formula; symmetry; case; method; remark; highest phonon wavenumber at q = 0 (without LO–TO splitting) [1/cm]
MgBi2O6; C2/m, No. 12; -; CHGNet 0.3.0+D3(BJ) (machine-learned potential); without LO-TO splitting; 628
Ba2Ag2HfS5; C2/m, No. 12; -; DFT (PBEsol); without LO-TO splitting; 325
Sc2NO; R-3m, No. 166; -; SevenNet-l3i5 (machine-learned potential); without LO-TO splitting; 476
CsHgAlF6; P312, No. 149; -; PET-MAD-S 1.6 (machine-learned potential); without LO-TO splitting; 554
VW7; P4/mmm; -; PET-OMat-S (machine-learned potential); without LO-TO splitting; 277
MgHg4STe4; Imm2, No. 44; -; PET-OMAD-S (machine-learned potential); without LO-TO splitting; 308
Ni2CoAl4; R-3m, No. 166; -; MACE-MPA-0 (machine-learned potential); "doubtful: it relaxed to a cell whose proportions differ from the given one's by over 8%; without LO-TO splitting"; 297
NbMn3Te4; P-43m; -; PET-OMat-S (machine-learned potential); without LO-TO splitting; 220
AgMnTiTe4; Imma, No. 74; -; MACE-MPA-0 (machine-learned potential); without LO-TO splitting; 202
C2F6Hg2O6S2; P-1, No. 2; under 3 GPa pressure; rVV10; without LO-TO splitting; 1175
SrGa2As2; P63/mmc; -; PET-OMat-S (machine-learned potential); without LO-TO splitting; 259
C22H14N2; P21/c, No. 14; under 6 GPa pressure; rVV10; without LO-TO splitting; 3426
CaPt2ZnGa; P4/nmm, No. 129; -; DFT (PBEsol); without LO-TO splitting; 263
Sc2Pt2Ge3; Cmcm; -; PET-OMat-S (machine-learned potential); without LO-TO splitting; 293
Ca2PtNi3; R-3m, No. 166; -; MACE-MPA-0 (machine-learned potential); without LO-TO splitting; 209
NaGaAsH; P63mc, No. 186; -; SevenNet-l3i5 (machine-learned potential); without LO-TO splitting; 1308